Compound & Space group & System & Theory & Remark & Result & measured \\
\hline
Sn$_{6}$Cu$_{3}$Co(001) slab & No. 14 & 13.7 Å film & DFT (LDA) & - & density of electronic states g(E) within roughly 0.2 eV on either side of the Fermi level 0.459 states/eV per atom & - \\
In$_{4}$Rh$_{2}$Ir & - & (10-11) thin film, about 8 Å thick (on the ordered crystal's own axes) & DFT-r2SCAN & - & electron work function 4.13 eV & - \\
Ti$_{3}$Cu$_{2}$O$_{8}$ & No. 12 & Sb$_{Ti}$ center (site 1 of 2), 1 in 6 & DFT-HSE06 & not the ground state; doubtful: it includes the strain energy of another functional's geometry & energy of substitution 6.39 eV & - \\
half-Heusler RuHfSb & - & - & DFT (LDA) & doubtful: it includes the strain energy of another functional's geometry & formation energy -0.52 eV atom⁻¹ & - \\
Ga$_{2}$Co$_{5}$Fe & No. 139 & Li$_{Ga}$ center, 1 in 8 & r2SCAN+rVV10 & - & density of electronic states g(E) within roughly 0.4 eV on either side of the Fermi level 0.517 states/eV per atom; spin polarisation near the Fermi level -40.41 %; total magnetization of the cell 43.16 μ_B; max. atomic spin moment m$_{s}$ 3.047 μ_B & - \\
1T-niobium diselenide & - & Ni$_{Nb}$ center, 1 in 9 & GFN1-xTB (tight binding) & doubtful: it relaxed to a cell whose proportions differ from the given one's by over 8% & density of electronic states g(E) within roughly 0.4 eV on either side of the Fermi level 0.951 states/eV per atom & - \\
IrSc$_{2}$O$_{6}$ & No. 136 & Sc$_{Ir}^{0}$ center, 36-atom cell & HSEsol & - & density of electronic states g(E) within roughly 0.4 eV on either side of the Fermi level 0.161 states/eV per atom & - \\
CrNb$_{5}$CN$_{5}$ & No. 6 & Ta$_{Nb}$ center (site 2 of 5), 1 in 10 & DFT-PBEsol & not the ground state & density of electronic states g(E) within roughly 0.4 eV on either side of the Fermi level 0.440 states/eV per atom; spin polarisation near the Fermi level 7.12 %; total magnetization of the cell 5.654 μ_B; max. atomic spin moment m$_{s}$ 2.438 μ_B & - \\
KGeTe$_{3}$ & No. 2 & - & DFT-PBEsol & - & polycrystalline shear modulus in the Voigt-Reuss-Hill approximation 6.82 GPa; Hill Young's modulus E$_{H}$ 17.94 GPa; Poisson's ratio (Hill) 0.316; speed of sound (longitudinal, polycrystalline) 2.309 km/s; S-wave velocity of the polycrystalline material 1.198 km/s & - \\
CrTi$_{3}$Cu$_{2}$S$_{8}$ & No. 166 & Sb$_{S}$ center (next to 1 Cu and 3 Ti), 1 in 16 & DFT-PBEsol & not the ground state; doubtful & spin polarisation near the Fermi level 0.98 %; total magnetization of the cell 5.671 μ_B & - \\
Ta$_{2}$LaSi$_{2}$C & No. 123 & - & DFT-r2SCAN & - & theoretical bandgap 0.00 eV & - \\
Ni$_{2}$SeTe$_{2}$(100) slab & No. 2 & 10.9 Å film & DFT-r2SCAN & doubtful: the cells may differ in a second way, such as a distortion that only some of them made, so their differences needn't come from the stated change & surface energy per unit area 0.26 J m⁻² & - \\
Pb$_{8}$SSe$_{6}$Te & No. 65 & P$_{Se}$ center (site 2 of 2), 1 in 12 & MS-PBEl & doubtful: it includes the strain energy of another functional's geometry & energy of substitution 1.82 eV & - \\
Sn$_{2}$InAg$_{3}$(010) slab & No. 63 & 12.8 Å film & DFT-r2SCAN & doubtful & density of electronic states g(E) within roughly 0.2 eV on either side of the Fermi level 0.322 states/eV per atom & - \\
SnCr$_{2}$ZnO$_{6}$ & No. 146 & V$_{Cr}^{0}$ center (site 2 of 2), 40-atom cell, from the pure elements & DFT-HSE06 & - & E$_{f}$ 8.04 eV & - \\
magnesium selenate (MgSeO$_{4}$) & No. 62 & P$_{O}$ center (site 3 of 3), 1 in 32 & DFT (LDA) & doubtful: it includes the strain energy of another functional's geometry & energy of substitution 5.45 eV & - \\
GaIn$_{2}$P$_{2}$Sb(010) slab & No. 44 & 18.8 Å film & DFT-r2SCAN & - & ionization potential (IP) 4.78 eV & - \\
GaIn$_{3}$S$_{6}$ & No. 1 & - & DFT-PBEsol & - & conduction-band effective mass 0.20 m₀ & - \\
ZnLaSi & No. 194 & Si$_{i}^{0}$ center, 36-atom cell, from the pure elements & vdW-DF-cx & doubtful: it includes the strain energy of another functional's geometry & E$_{f}$ 0.43 eV & - \\
Cr$_{2}$MnSrO$_{8}$ & No. 147 & Mo$_{Cr}$ center, 1 in 6 & AM05 & not the ground state; doubtful: it includes the strain energy of another functional's geometry & energy of substitution -0.44 eV & - \\
MnP-type zirconium monotelluride(110) slab & - & 10.0 Å film & DFT-HSE06 & - & density of electronic states g(E) within roughly 0.2 eV on either side of the Fermi level 0.410 states/eV per atom & - \\
Rb2NiF5 & P4/mmm & neutral F interstitial, 32-atom cell & DFT-r2SCAN & - & total magnetization of the cell 3 μ_B; max. atomic spin moment m$_{s}$ 0.782 μ_B & - \\
In$_{4}$Bi$_{3}$LaO$_{12}$ & No. 6 & - & DFT-r2SCAN & - & conduction-band effective mass 0.99 m₀ & - \\
wurtzstannite copper zinc germanium sulfide & - & P$_{S}$ center (site 1 of 3), 1 in 16 & DFT-r2SCAN & - & theoretical max. energy gap near E$_{F}$ 0.844 eV; theoretical HOMO-LUMO gap 0.000 eV & undoped Cu2ZnGeS4 (wurtz-stannite, Pmn21): band gap 2.25 eV (direct) \\
CdZn2Se3 & I-4m2 & - & DD-r2SCANH & - & theoretical max. energy gap near E$_{F}$ 2.346 eV; theoretical HOMO-LUMO gap 2.346 eV & - \\
Al$_{7}$CdSr$_{2}$ & No. 115 & - & vdW-DF & - & density of electronic states g(E) within roughly 0.4 eV on either side of the Fermi level 0.246 states/eV per atom & - \\
Ge$_{2}$Bi$_{2}$S$_{2}$Te$_{3}$ & No. 8 & - & rev-vdW-DF2 & doubtful & conduction-band effective mass 0.22 m₀ & - \\
SnPt$_{4}$(001) slab & No. 74 & 22.0 Å film & DFT (LDA) & - & theoretical bandgap 0.00 eV & - \\
Zn$_{2}$NiRh(110) slab & No. 225 & 8.2 Å film & DFT-r2SCAN & - & density of electronic states g(E) within roughly 0.2 eV on either side of the Fermi level 0.498 states/eV per atom & - \\
scheelite-type yttrium orthovanadate & - & Te$_{V}$ center, 1 in 4 & M06-2X & - & theoretical HOMO-LUMO gap 4.865 eV; total magnetization of the cell 1 μ_B; max. atomic spin moment m$_{s}$ 0.376 μ_B & - \\
GaTaOBr$_{3}$Cl & No. 1 & - & rev-vdW-DF2 & doubtful & conduction-band effective mass 0.85 m₀ & - \\
PdMo$_{2}$V$_{3}$ & No. 123 & - & DFT-PBEsol & - & density of electronic states g(E) within roughly 0.4 eV on either side of the Fermi level 1.014 states/eV per atom & - \\